Simulation summary

According to transition-state theory on rev-vdW-DF2//r2SCAN+rVV10, the reaction [C2F3O2]* + Mo(CO)6 → [C2F3O2]Mo(CO)5* + CO at a full inhibitor layer of CF3COOH (bound by CF3COOH + OH* → C2O2F3* + H2O; 3.4 per nm²) on amorphous SiO2 with 4.1 OH per nm² (1.45 nm² cell, gas at 10 Pa) (remark: not checked against measurements; an unconfirmed saddle; one patch of a glass that a learned potential made; the slab has a lower form; with estimated vibrations) has an Arrhenius activation energy Ea with the adsorbed state as initial state, T = 250 °C of 1.44 eV, a lg(k/s⁻¹) for the reaction starting from the adsorbed state, 250 °C of -1.1, a common logarithm of the rate coefficient for the reverse process (per second) at 250 °C of 8.5 and a log10 of the reactive uptake coefficient at 250 °C of -14.4.